{"formula": "Ba2Ag5YSe5S", "sg": "Cm", "xc": "PBEsol", "remark": "doubtful", "static dielectric constant": 16.6}
{"formula": "lead lanthanum tantalum oxide Pb2LaTaO6", "sg": "R-3, no. 148", "xc": "PBEsol", "static dielectric constant": 135.9}
{"formula": "MgGa2GeN4", "sg": "I-4, no. 82", "xc": "PBEsol", "static dielectric constant": 10.0}
{"formula": "calcium magnesium oxide Ca2MgO3", "sg": "P-3m1, no. 164", "xc": "r2SCAN", "static dielectric constant": 13.7}
{"formula": "Na2SnCl4F2", "sg": "C2/m, no. 12", "xc": "r2SCAN", "static dielectric constant": 6.3}
{"formula": "beta-Ga2O3", "sg": "C2/m", "case": "+3% biaxial strain in the (010) plane, other dimensions held", "xc": "PBEsol", "static dielectric constant": 12.9, "experiment": "unstrained Ga2O3 (β, monoclinic, C2/m): static permittivity 10"}
{"formula": "scandium yttrium aluminum oxide Sc2YAlO6", "sg": "R-3, no. 148", "xc": "PBEsol", "static dielectric constant": 16.0}
{"formula": "Rb2KIrCl6", "sg": "I4/m", "xc": "r2SCAN", "static dielectric constant": 6.3}